Simulation summary

- LuFeGaO4 (space group R3m), neutral H interstitial, 28-atom cell, from the pure elements: PBE E_f 0.3 eV
- MgCd2ZnS4 (space group Pm), under -1.2% of biaxial strain in the (001) plane ({10-10} on the underlying hexagonal axes): PBE+D3(BJ) theoretical largest energy gap near the Fermi level 1.802 eV, theoretical occupied-unoccupied gap 1.802 eV